DFT results

* InBr2I [C2/m]: rVV10 lowest optical-branch frequency at the BZ center (negative for an imaginary mode) 14.28 cm⁻¹
* full-Heusler AlCo2Mn, (111) biaxial strain, ε = +1.2%: DFT-r2SCAN lowest optical-branch frequency at the BZ center (negative for an imaginary mode) 232.6 cm⁻¹
* B4NbTa2 [#71]: DFT-PBEsol lowest optical-branch frequency at the BZ center (negative for an imaginary mode) 157.0 cm⁻¹, electron-phonon coupling constant λ 0.327, 300 K electron mean free path 12.41 nm
* PbBr3 [C2/m], +3.38% shear strain between [100] and [010]: rev-vdW-DF2 lowest optical-branch frequency at the BZ center (negative for an imaginary mode) 24.90 cm⁻¹